DFT results

We ran transition-state theory on rev-vdW-DF2//r2SCAN+rVV10 (no better than guessing on published processes) on the initial uptake of RuO4 with no inhibitor on clean Rh(111) compared with amorphous SiO2 with an OH density of 4.1 nm⁻² (partial pressure of the precursor: 10 Pa) (remark: this method missed its lab check on sticking probabilities; first steps on ideal surfaces, not a film's selectivity; one patch of a glass that a learned potential made; the limits are for a further step that takes 1 s or no time; the slab has a lower form; this approach missed its lab check on selectivity; uptake on Rh(111) may be too high) and found that its lower limit of the common logarithm of the Rh(111)-to-SiO2 uptake-rate ratio at 150 °C is 12.2, its lower limit of the common logarithm of the Rh(111)-to-SiO2 uptake-rate ratio at 250 °C is 10.7, its lower limit of the common logarithm of the Rh(111)-to-SiO2 uptake-rate ratio at 350 °C is 9.6, its upper end of the range of log10(rate on Rh(111) / rate on SiO2) for uptake at 150 °C is 24.7, its upper end of the range of log10(rate on Rh(111) / rate on SiO2) for uptake at 250 °C is 23.1 and its upper end of the range of log10(rate on Rh(111) / rate on SiO2) for uptake at 350 °C is 21.9.